According to DFT-r2SCAN, a Zn atom (bonded to 4 O; 3.33 Å from the defect) at an O vacancy (charge +2; the missing O was bonded to 3 Zn; nearest metals Zn at 2.1 Å, Zn at 2.7 Å, Zn at 2.7 Å, Ga at 3.2 Å and Zn at 3.3 Å) in amorphous Ga-Zn-O with Ga:Zn = 1:2 (remark: not checked against measurements; a learned potential made the glass; includes a lasting rearrangement of the glass; without the cell's charged background, about 0.2 eV higher per unit of positive charge; with the core hole its sign may differ) has a Zn 1s binding energy shift without final-state effects, relative to the Zn average in the defect-free film of 0.08 eV and a ΔE_B(Zn 1s, initial state) with respect to the same site in the defect-free cell of 0.20 eV.
According to DFT-r2SCAN, a Zn atom (neighbours O at 1.91, 1.92, 2.11 and 2.13 Å; nearest metal Ga at 2.88 Å; 3.93 Å from the defect) at an O vacancy (charge +2; the missing O was bonded to 1 In, 1 Ga and 2 Zn; nearest metals Zn at 2.2 Å, Ga at 2.3 Å, Zn at 2.4 Å, In at 2.6 Å and Zn at 3.4 Å) in amorphous In-Ga-Zn oxide (In:Ga:Zn = 2:1:3) (remark: not checked against measurements; a learned potential made the glass; without the cell's charged background, about 0.2 eV higher per unit of positive charge; with the core hole its sign may differ) has a Zn 1s binding energy shift without final-state effects, relative to the Zn average in the defect-free film of 0.04 eV and a ΔE_B(Zn 1s, initial state) with respect to the same site in the defect-free cell of 0.59 eV.
According to DFT-r2SCAN, a Zn atom (bonded to 4 O; 2.63 Å from the defect) at interstitial H (charge -1; as a hydroxyl; nearest metals Zn at 2.6 Å, In at 2.7 Å, Ga at 2.8 Å, Zn at 2.8 Å and In at 2.8 Å) in amorphous In-Ga-Zn oxide (In:Ga:Zn = 5:1:6) (remark: not checked against measurements; a learned potential made the glass; it may ionize in a larger cell; metals trap two of the electrons, and in HSE06 such forms are almost never as stable as charge +1; without the cell's charged background, about 0.2 eV higher per unit of positive charge; with the core hole its sign may differ) has a Zn 1s binding energy shift without final-state effects, relative to the Zn average in the defect-free film of -0.04 eV and a ΔE_B(Zn 1s, initial state) with respect to the same site in the defect-free cell of -0.26 eV.
At the DFT-r2SCAN level, a Zn atom (bonded to 4 O; 3.98 Å from the defect) at an O vacancy holding one H (charge +1; as H on metal; the missing O was bonded to 2 In and 1 Ga; nearest metals In at 2.0 Å, Ga at 2.0 Å, In at 2.1 Å, Ga at 3.2 Å and Zn at 3.6 Å) in amorphous indium gallium zinc oxide with an atomic ratio of In:Ga:Zn = 2:1:2 (remark: not checked against measurements; a learned potential made the glass; includes a lasting rearrangement of the glass; without the cell's charged background, about 0.2 eV higher per unit of positive charge; with the core hole its sign may differ) shows a Zn 1s binding energy shift without final-state effects, relative to the Zn average in the defect-free film of -0.07 eV and a ΔE_B(Zn 1s, initial state) with respect to the same site in the defect-free cell of 0.04 eV.
At the DFT-r2SCAN level, a Zn atom (bonded to 4 O; 3.26 Å from the defect) at an O vacancy holding one H (charge +1; as H on metal; the missing O was bonded to 2 Ga and 1 Zn; nearest metals Ga at 1.7 Å, Zn at 1.8 Å, Ga at 3.0 Å, Zn at 3.3 Å and Ga at 3.5 Å) in amorphous Ga-Zn-O with Ga:Zn = 2:1 (remark: not checked against measurements; a learned potential made the glass; without the cell's charged background, about 0.2 eV higher per unit of positive charge; with the core hole its sign may differ) shows a Zn 1s binding energy shift without final-state effects, relative to the Zn average in the defect-free film of -0.20 eV and a ΔE_B(Zn 1s, initial state) with respect to the same site in the defect-free cell of -0.03 eV.
At the DFT-r2SCAN level, a Zn atom (bonded to 4 O; 3.28 Å from the defect) at interstitial H (charge -1; as a hydroxyl; nearest metals Zn at 2.3 Å, Zn at 2.5 Å, In at 2.8 Å, Zn at 3.3 Å and In at 3.3 Å) in amorphous In-Zn-O with In:Zn = 1:1 (remark: not checked against measurements; a learned potential made the glass; it may ionize in a larger cell; metals trap two of the electrons, and in HSE06 such forms are almost never as stable as charge +1; without the cell's charged background, about 0.2 eV higher per unit of positive charge; with the core hole its sign may differ) shows a Zn 1s binding energy shift without final-state effects, relative to the Zn average in the defect-free film of -0.02 eV and a ΔE_B(Zn 1s, initial state) with respect to the same site in the defect-free cell of -0.08 eV.
At the DFT-r2SCAN level, a Zn atom (bonded to 4 O; 3.85 Å from the defect) at interstitial H (charge -1; as a hydroxyl; nearest metals Zn at 2.5 Å, In at 2.6 Å, In at 2.9 Å, In at 2.9 Å and In at 3.0 Å) in amorphous In-Zn-O with In:Zn = 5:1 (remark: not checked against measurements; a learned potential made the glass; it may ionize in a larger cell; metals trap two of the electrons, and in HSE06 such forms are almost never as stable as charge +1; without the cell's charged background, about 0.2 eV higher per unit of positive charge; with the core hole its sign may differ) shows a Zn 1s binding energy shift without final-state effects, relative to the Zn average in the defect-free film of -0.35 eV and a ΔE_B(Zn 1s, initial state) with respect to the same site in the defect-free cell of -0.06 eV.
At the DFT-r2SCAN level, a Zn atom (bonded to 4 O; 2.51 Å from the defect) at interstitial H (charge +1; as a hydroxyl; nearest metals Zn at 2.4 Å, Zn at 2.5 Å, In at 2.6 Å, Ga at 2.6 Å and Ga at 2.8 Å) in amorphous indium gallium zinc oxide with an atomic ratio of In:Ga:Zn = 4:1:1 (remark: not checked against measurements; a learned potential made the glass; without the cell's charged background, about 0.2 eV higher per unit of positive charge; with the core hole its sign may differ) shows a Zn 1s binding energy shift without final-state effects, relative to the Zn average in the defect-free film of 0.23 eV and a ΔE_B(Zn 1s, initial state) with respect to the same site in the defect-free cell of 0.46 eV.
According to DFT-r2SCAN, a Zn atom (bonded to 4 O; 3.33 Å from the defect) at interstitial H (charge -1; as a hydroxyl; nearest metals Zn at 2.3 Å, Zn at 2.4 Å, Ga at 2.6 Å, Zn at 2.9 Å and Ga at 2.9 Å) in amorphous Ga-Zn-O with Ga:Zn = 1:1 (remark: not checked against measurements; a learned potential made the glass; metals trap two of the electrons; includes a lasting rearrangement of the glass; without the cell's charged background, about 0.2 eV higher per unit of positive charge; with the core hole its sign may differ) has a Zn 1s binding energy shift without final-state effects, relative to the Zn average in the defect-free film of 0.15 eV and a ΔE_B(Zn 1s, initial state) with respect to the same site in the defect-free cell of -0.12 eV.
According to DFT-r2SCAN, a Zn atom (bonded to 5 O; 3.65 Å from the defect) at an O vacancy with one H 2.1 Å away (charge -1; as H on metal; the missing O was bonded to 3 Ga; the metals nearest to the vacant site are Ga at 1.5 Å, Ga at 1.7 Å, Ga at 2.5 Å, Ga at 3.5 Å and Zn at 3.5 Å) in amorphous Ga-Zn-O with Ga:Zn = 5:1 (remark: not checked against measurements; a learned potential made the glass; metals trap two of the electrons; without the cell's charged background, about 0.2 eV higher per unit of positive charge; with the core hole its sign may differ) has a Zn 1s binding energy shift without final-state effects, relative to the Zn average in the defect-free film of -0.46 eV and a ΔE_B(Zn 1s, initial state) with respect to the same site in the defect-free cell of -0.01 eV.
At the DFT-r2SCAN level, a Zn atom (bonded to 4 O; 2.58 Å from the defect) at interstitial H (charge -1; as a hydroxyl; nearest metals Zn at 2.5 Å, Zn at 2.5 Å, Zn at 2.6 Å, Zn at 2.6 Å and Zn at 2.9 Å) in amorphous Ga-Zn-O with Ga:Zn = 1:5 (remark: not checked against measurements; a learned potential made the glass; it may ionize in a larger cell; metals trap two of the electrons, and in HSE06 such forms are almost never as stable as charge +1; includes a lasting rearrangement of the glass; without the cell's charged background, about 0.2 eV higher per unit of positive charge; with the core hole its sign may differ) shows a Zn 1s binding energy shift without final-state effects, relative to the Zn average in the defect-free film of 0.21 eV and a ΔE_B(Zn 1s, initial state) with respect to the same site in the defect-free cell of 0.32 eV.
At the DFT-r2SCAN level, a Zn atom (bonded to 4 O; 3.82 Å from the defect) at an O vacancy holding two H (charge +2; as one H on metal and a hydroxyl; the missing O was bonded to 4 Zn; nearest metals Zn at 1.9 Å, Zn at 2.0 Å, Zn at 2.2 Å, Zn at 2.4 Å and Zn at 2.7 Å) in amorphous In-Zn-O with In:Zn = 1:5 (remark: not checked against measurements; a learned potential made the glass; without the cell's charged background, about 0.2 eV higher per unit of positive charge; with the core hole its sign may differ) shows a Zn 1s binding energy shift without final-state effects, relative to the Zn average in the defect-free film of 0.35 eV and a ΔE_B(Zn 1s, initial state) with respect to the same site in the defect-free cell of -0.11 eV.